DFT results

We ran DFT-r2SCAN on the Mn_Ru substitution at the CSL Σ9 (221)[1-10] symmetric tilt boundary in RuAl (CsCl structure) (optimal segregation site, A = 0.80 nm² per solute atom) and found that its d_min(Mn-Al) at the Mn solute is 2.63 angstrom, its d_min(Mn-Ru) at the Mn solute is 2.70 angstrom, its q_Bader of the Mn solute is 0.31 e, its Hirshfeld-partitioned magnetic moment of solute Mn is 3.49 μ_B and its volume of the Voronoi polyhedron around the Mn solute is 14.5 Å³.